α-cristobalite SiO2(101) with 4.9 Q³ silanols/nm², O atom (in C4H13HfN2O; bonded to H and Hf; accepting an H bond from O) of the adsorbed product of the step O-Hf(C5H5)(NMe2)2* + H2O → O-Hf(NMe2)2(OH)* + CpH (earlier: HfCp(NMe2)3 binds at O-H and loses NMe2 as HNMe2), coverage 0.61 per nm²; HSE06 ΔSCF on r²SCAN+rVV10 geometries (remark: its lab check passed, but had no case like this; the product may have lower forms); O 1s XPS binding energy referred to the vacuum level of the surface before adsorption and calibrated to a single measured peak 537.47 eV; ΔE_B(O 1s) relative to the substrate line -0.48 eV